First-principles data

| Formula | Space group | Method | Electron effective mass [m₀] |
|---|---|---|---|
| LaSbO₃ | R3m | DFT (r2SCAN) | 0.80 |
| Tl₅SbO₅ | Cmc2₁ | DFT (r2SCAN) | 0.87 |
| SrC₂ (strontium carbide) | C2/m | DFT (r2SCAN) | 0.54 |
| C₁₂H₃₀O₂₄Sm₂ | P-1 | r²SCAN+rVV10 | 8.80 |
| Rb₃KFe₂O₈ | P-3m1 | r²SCAN+U | 5.90 |
| Cs2TlWCl6 | Fm-3m | r²SCAN+U+rVV10 | 1.10 |
| Eu₂GeI₆ | P-31m | r²SCAN+rVV10 | 0.99 |
| V2O3(SeO4)2 | C2/c | DFT (r2SCAN) | 2.60 |
| Rb₂La₂PaSe₆ | C2/m | r²SCAN+rVV10 | 3.90 |
| Y₂MgVO₆ | R-3 | r²SCAN+U | 5.60 |
| K₃CaMg₂H₉ | P-3m1 | DFT (r2SCAN) | 0.59 |
| CsRb₂Au₃P₂ | R-3m | r²SCAN+rVV10 | 0.35 |
| MgRh₂Se₄ | Fd-3m | DFT (r2SCAN) | 0.39 |
| BiCdSe₂Br | Pnma | r²SCAN+rVV10 | 0.32 |
| Sr₂CuRuO₆ | C2/m | DFT (r2SCAN) | 3.70 |
| Sr₄AlRuO₈ | Cmmm | DFT (r2SCAN) | 7.10 |
| C18H10FeN4 | P-1 | r²SCAN+rVV10 | 28.00 |
| C₆H₁₀N₂Na₂O₁₀S₂Zn | P2₁/c | r²SCAN+rVV10 | 1.50 |
| MgGeBr4 | C2/m | r²SCAN+rVV10 | 0.50 |
| AlSiCN | P3m1 | DFT (r2SCAN) | 0.47 |
| (H₃O)(HF)₃F | P-1 | r²SCAN+rVV10 | 0.58 |
| CaAg2(CO3)2 | R-3 | DFT (r2SCAN) | 0.59 |
| Ba₂Al₂O₅ | Imma | DFT (r2SCAN) | 0.50 |
| 2H-silver cobalt oxide | - | r²SCAN+U | 0.70 |